Calculated properties

- initially bare NbN(100), after adsorbing 15.5 H per nm², 0.78 nm² cell: rev-vdW-DF2//r²SCAN+rVV10 (remark: a rebuilt layer, which a real surface needn't reach) E$_{vac}$ − E$_F$ 3.33 eV, change in work function from the unmodified surface -0.22 eV
- extra cobalt atom in amorphous SiO$_2$ with an OH content of one group per six Si atoms, q = 0, ensemble mean over amorphous models, lowest-energy site in each: HSE06 on r²SCAN geometries (remark: not checked against measurements; the glass is a bond-switching model) solution energy relative to a free Co atom -1.91 eV